Computed values

According to PBE, the (0001) surface of hcp Ni (space group #194) (slab thickness = 11.9 Å) has a DOS within ~0.2 eV of EF of 1.890 states/eV per atom, a spin polarisation near the Fermi level of -82.30 % and a largest on-site spin moment of 0.721 μ_B.
According to PBEsol, the (100) surface of Ru2CuAl6 (space group #12) (slab thickness = 8.4 Å) has a DOS within ~0.2 eV of EF of 0.364 states/eV per atom.